Calculated properties

| formula | symmetry | system | theory | remark | result |
|---|---|---|---|---|---|
| Ir₄La₂MgSi₃ | C222 | Ru_Ir defect (site 2 of 3), 1 in 12 | HISS | - | average DOS within approximately ±0.4 eV of the Fermi level 0.412 states/eV per atom |
| Fe₂PdPt | P2/m | Zn_Pt defect, 1 in 8 | DFT (r2SCAN) | - | average DOS within approximately ±0.4 eV of the Fermi level 0.605 states/eV per atom; spin polarization near the Fermi level -59.34 %; total spin moment per cell 55.33 μB; highest spin magnetic moment among all atomic sites 3.262 μB |
| C₃N₅Nb₅V₃ | P3m1 | - | r2SCAN+D3(BJ)-ATM | - | average DOS within approximately ±0.4 eV of the Fermi level 0.490 states/eV per atom |
| BaNi₄O₈ | R3̄m | Bi_Ni defect (site 1 of 2), 25% Bi | DFT (r2SCAN) | - | average DOS within approximately ±0.4 eV of the Fermi level 0.062 states/eV per atom; spin polarization near the Fermi level 99.55 %; total spin moment per cell 3 μB; highest spin magnetic moment among all atomic sites 0.874 μB |
| Cu₄Hf₃Si₂ | P6̄2m | neutral Va_Si defect, 27-atom cell | DFT (r2SCAN) | - | average DOS within approximately ±0.4 eV of the Fermi level 0.438 states/eV per atom |
| GaPt₂Ti | Pmmn | neutral Va_Ga defect, 32-atom cell | r2SCAN+SOC | - | average DOS within approximately ±0.4 eV of the Fermi level 0.490 states/eV per atom |
| IrLiO₆Sr₃ | R3̄c | Ru_Ir defect, 1 in 4 | vdW-DF-cx | - | average DOS within approximately ±0.4 eV of the Fermi level 0.364 states/eV per atom; spin polarization near the Fermi level -34.30 %; total spin moment per cell 8.957 μB; highest spin magnetic moment among all atomic sites 1.773 μB |
| As₃MgRh₆Si | P6̄m2 | - | DFT (r2SCAN) | - | average DOS within approximately ±0.4 eV of the Fermi level 0.430 states/eV per atom |
| La5Ge2Te | Fmmm | neutral Te vacancy, 32-atom cell | DFT (PBEsol) | - | average DOS within approximately ±0.4 eV of the Fermi level 1.116 states/eV per atom |
| ScHf3Zn8 | P3m1 | neutral Zn vacancy (site 4 of 4), 36-atom cell | DFT (r2SCAN) | - | average DOS within approximately ±0.4 eV of the Fermi level 0.830 states/eV per atom |
| Ga₃Mg | I4/mmm | - | DFT (LDA) | - | average DOS within approximately ±0.4 eV of the Fermi level 0.338 states/eV per atom |
| MnFeHfSi2 | I-4m2 | neutral C interstitial, 25-atom cell | MS1 | - | average DOS within approximately ±0.4 eV of the Fermi level 0.484 states/eV per atom; spin polarization near the Fermi level -20.54 %; total spin moment per cell 18.58 μB; highest spin magnetic moment among all atomic sites 2.563 μB |
| Sc5SeS5 | P-1 | Hf substituting for Sc (site 2 of 3), 1 in 15 | hybrid DFT (HSE06) | - | average DOS within approximately ±0.4 eV of the Fermi level 0.290 states/eV per atom |
| La2Pt3AgSi4 | P-4m2 | - | DFT (PBEsol) | - | average DOS within approximately ±0.4 eV of the Fermi level 0.439 states/eV per atom; modulus of rigidity (Hill average) 65.69 GPa; Hill Young's modulus E_H 171.5 GPa; C11 239.0 GPa; C12 80.87 GPa; C13 115.2 GPa |
| In3GaSb4 | C2 | neutral Sb interstitial, 24-atom cell | hybrid DFT (HSE06) | doubtful: a label or description may not fit the structure that was computed | average DOS within approximately ±0.4 eV of the Fermi level 0.367 states/eV per atom |
| C₂Ga₂Mo₃V | P3m1 | neutral Ga_V defect, 32-atom cell | DFT (PBEsol) | - | average DOS within approximately ±0.4 eV of the Fermi level 0.563 states/eV per atom |
| HfZrNb2S8 | C2/m | neutral Nb-on-S antisite (site 4 of 4), 24-atom cell | HSE06+D3(BJ) | - | average DOS within approximately ±0.4 eV of the Fermi level 0.278 states/eV per atom |
| Sr2Ir4AlGe3 | P-4m2 | - | DFT (PBEsol) | - | average DOS within approximately ±0.4 eV of the Fermi level 0.432 states/eV per atom |
| IrLi₂MgO₄ | P2/m | neutral Va_Li defect (site 2 of 2), 32-atom cell | DFT (r2SCAN) | - | average DOS within approximately ±0.4 eV of the Fermi level 0.271 states/eV per atom; spin polarization near the Fermi level -77.04 %; highest spin magnetic moment among all atomic sites 0.753 μB |
| Se₃Ti₂ | R3̄ | - | GFN1-xTB (tight binding) | doubtful: it relaxed to a cell whose proportions differ from the given one's by over 8% | average DOS within approximately ±0.4 eV of the Fermi level 2.769 states/eV per atom; modulus of rigidity (Hill average) 38.51 GPa; Hill Young's modulus E_H 94.75 GPa; C11 109.5 GPa; C12 25.87 GPa; C13 41.19 GPa |
| Au₂RhY | P4/mmm | neutral Va_Rh defect, 32-atom cell | hybrid DFT (HSE06) | - | average DOS within approximately ±0.4 eV of the Fermi level 0.271 states/eV per atom |
| BMg₂Pt₆ | Fm3̄m | Ag_Mg defect, 1 in 8 | DFT (r2SCAN) | - | average DOS within approximately ±0.4 eV of the Fermi level 0.514 states/eV per atom |
| SrMg5Y4 | P4/mmm | neutral Mg vacancy (site 3 of 3), 40-atom cell | hybrid DFT (HSE06) | - | average DOS within approximately ±0.4 eV of the Fermi level 0.834 states/eV per atom |
| InMgNiPd | F4̄3m | Cu_Pd defect, 12.5% Cu | hybrid DFT (HSE06) | - | average DOS within approximately ±0.4 eV of the Fermi level 0.337 states/eV per atom |
| Mg4PtSi2 | R-3m | Al substituting for Pt, 1 in 4 | DFT (PBEsol) | - | average DOS within approximately ±0.4 eV of the Fermi level 0.292 states/eV per atom |
| Sb₃SeZr₅ | P6₃/mcm | neutral Va_Sb defect, 36-atom cell | DFT (PBEsol) | - | average DOS within approximately ±0.4 eV of the Fermi level 0.619 states/eV per atom |
| CuGa₃Ge | P3₁21 | - | hybrid DFT (HSE06) | - | average DOS within approximately ±0.4 eV of the Fermi level 0.274 states/eV per atom |
| 1T-TiTe2 | P-3m1 | Ge substituting for Ti, 5.56% Ge | hybrid DFT (HSE06) | - | average DOS within approximately ±0.4 eV of the Fermi level 0.271 states/eV per atom |
| Ca2Ir2GaSi | P4mm | Mg substituting for Ca (8-fold site), 1 in 8 | r2SCAN+SOC | - | average DOS within approximately ±0.4 eV of the Fermi level 0.346 states/eV per atom |
| AgAlCaY | F4̄3m | neutral Al_Ag defect, 32-atom cell | HSE12 | - | average DOS within approximately ±0.4 eV of the Fermi level 0.369 states/eV per atom |
| MgRu2Ge2 | P4/mbm | neutral Ru-on-Mg antisite, 30-atom cell | optB88-vdW | - | average DOS within approximately ±0.4 eV of the Fermi level 0.460 states/eV per atom |
| InNb₆S₈ | P3 | neutral S_Nb defect (site 1 of 2), 30-atom cell | r2SCAN+SOC | - | average DOS within approximately ±0.4 eV of the Fermi level 0.308 states/eV per atom |